Calculated properties

When tetragonal GaRh₅Sc₂B₂ (space group P4/mbm) (structure optimized with r2SCAN) is calculated with r2SCAN + Boltzmann transport with a constant mean free path (remark: this method missed its lab check; so anisotropic that a polycrystal's value can lie far from the mean), the ordinary low-field Hall coefficient RH for B ∥ a at 295 K (negative for electrons) is 13.6 ×10⁻¹⁰ m³/C, the initial slope dρ_H/dB of the ordinary Hall resistivity at 295 K for B ∥ c (negative if electron-like) is 12.7 ×10⁻¹⁰ m³/C and the 295 K ordinary Hall coeff. (low field, avg. over directions, − for electrons, + for holes) is 13.3 ×10⁻¹⁰ m³/C.
When tetragonal Ir₅Mg₂SiB₂ (space group P4/mbm) (structure optimized with r2SCAN) is calculated with r2SCAN + SOC + Boltzmann transport with a constant relaxation time (remark: the same calculation in r2SCAN missed its lab check on Hall coefficients for a constant mean free path; the mean Hall coefficient's sign depends on the scattering that is assumed; so anisotropic that a polycrystal's value can lie far from the mean), the ordinary low-field Hall coefficient RH for B ∥ a at 295 K (negative for electrons) is 3.46 ×10⁻¹⁰ m³/C, the initial slope dρ_H/dB of the ordinary Hall resistivity at 295 K for B ∥ c (negative if electron-like) is 9.82 ×10⁻¹⁰ m³/C and the 295 K ordinary Hall coeff. (low field, avg. over directions, − for electrons, + for holes) is 5.58 ×10⁻¹⁰ m³/C.
We ran r2SCAN + SOC + Boltzmann transport with a constant mean free path on LaMgGa (space group P-62m) (r2SCAN structure) (remark: the same calculation in r2SCAN missed its lab check; so anisotropic that a polycrystal's value can lie far from the mean) and found that its ordinary low-field Hall coefficient RH for B ∥ a at 295 K (negative for electrons) is -108 ×10⁻¹⁰ m³/C, its initial slope dρ_H/dB of the ordinary Hall resistivity at 295 K for B ∥ c (negative if electron-like) is 105 ×10⁻¹⁰ m³/C and its 295 K ordinary Hall coeff. (low field, avg. over directions, − for electrons, + for holes) is -37.0 ×10⁻¹⁰ m³/C.
When alpha-Be₁₇Ti₂ (structure optimized with r2SCAN) is calculated with PBEsol + Boltzmann transport with a constant relaxation time (remark: the same calculation in r2SCAN missed its lab check on Hall coefficients for a constant mean free path), the ordinary low-field Hall coefficient RH for B ∥ a at 295 K (negative for electrons) is 3.70 ×10⁻¹⁰ m³/C, the initial slope dρ_H/dB of the ordinary Hall resistivity at 295 K for B ∥ c (negative if electron-like) is 0.698 ×10⁻¹⁰ m³/C and the 295 K ordinary Hall coeff. (low field, avg. over directions, − for electrons, + for holes) is 2.70 ×10⁻¹⁰ m³/C.